Calculated properties

Within PBE, GaAlSb2 [#216] is found to have a calculated density of 4.689 g cm⁻³, a mean nearest-neighbour distance of 2.693 Å and a unit-cell parameter a of 12.45 Å.
CdZnTe2 [#160] was studied in Stillinger-Weber (force field) (remark: without LO-TO splitting), where its highest phonon wavenumber at q = 0 (without LO–TO splitting) equals 265 cm-1.
Within LDA, HfVNbS6 [#156] is found to have a total magnetic moment per atom of 0.10 μ_B/atom.
Pb6SeTe5 [#12] (biaxial ε∥ = -1.2%, (100) plane) was studied in HSE06@PBE, where its computed min. direct gap equals 1.008 eV.